Computed values

RuRh4 (I4/m) by r²SCAN → spectral reflectance R(λ) at 450 nm 77 %, spectral reflectance R(λ) at 550 nm 81 %, spectral reflectance R(λ) at 633 nm 81 %, spectral reflectance R(λ) at 650 nm 82 %
Mg8Ni2In (C2/m) by r²SCAN → spectral reflectance R(λ) at 450 nm 76 %, spectral reflectance R(λ) at 550 nm 74 %, spectral reflectance R(λ) at 633 nm 75 %, spectral reflectance R(λ) at 650 nm 75 %
Sr3Pd4In4 (I-43m, No. 217) by r²SCAN → spectral reflectance R(λ) at 450 nm 49 %, spectral reflectance R(λ) at 550 nm 44 %, spectral reflectance R(λ) at 633 nm 56 %, spectral reflectance R(λ) at 650 nm 61 %
Rb (Im-3m, No. 229) by r²SCAN → spectral reflectance R(λ) at 450 nm 75 %, spectral reflectance R(λ) at 550 nm 83 %, spectral reflectance R(λ) at 633 nm 85 %, spectral reflectance R(λ) at 650 nm 85 %
Ca8Au2Bi (C2/m, No. 12) by r²SCAN → spectral reflectance R(λ) at 450 nm 46 %, spectral reflectance R(λ) at 550 nm 54 %, spectral reflectance R(λ) at 633 nm 59 %, spectral reflectance R(λ) at 650 nm 59 %
CaMgIn5 (P4/mmm, No. 123) by r²SCAN → spectral reflectance R(λ) at 450 nm 75 %, spectral reflectance R(λ) at 550 nm 77 %, spectral reflectance R(λ) at 633 nm 80 %, spectral reflectance R(λ) at 650 nm 81 %
Ag2ZnGa (P4/mmm) by r²SCAN → spectral reflectance R(λ) at 450 nm 75 %, spectral reflectance R(λ) at 550 nm 74 %, spectral reflectance R(λ) at 633 nm 76 %, spectral reflectance R(λ) at 650 nm 76 %
Y2Pd5In (I4mm, No. 107) by r²SCAN → spectral reflectance R(λ) at 450 nm 51 %, spectral reflectance R(λ) at 550 nm 49 %, spectral reflectance R(λ) at 633 nm 51 %, spectral reflectance R(λ) at 650 nm 53 %
LaNi3GaB (P6/mmm, No. 191) by r²SCAN → spectral reflectance R(λ) at 450 nm 48 %, spectral reflectance R(λ) at 550 nm 48 %, spectral reflectance R(λ) at 633 nm 45 %, spectral reflectance R(λ) at 650 nm 45 %
TiW2B2 (P4/mbm, No. 127) by r²SCAN → spectral reflectance R(λ) at 450 nm 52 %, spectral reflectance R(λ) at 550 nm 57 %, spectral reflectance R(λ) at 633 nm 56 %, spectral reflectance R(λ) at 650 nm 56 %
RhTi3S6 (R-3, No. 148) by r²SCAN → spectral reflectance R(λ) at 450 nm 34 %, spectral reflectance R(λ) at 550 nm 34 %, spectral reflectance R(λ) at 633 nm 44 %, spectral reflectance R(λ) at 650 nm 44 %
NbMoAl6 (P4/mmm, No. 123) by r²SCAN → spectral reflectance R(λ) at 450 nm 54 %, spectral reflectance R(λ) at 550 nm 52 %, spectral reflectance R(λ) at 633 nm 52 %, spectral reflectance R(λ) at 650 nm 52 %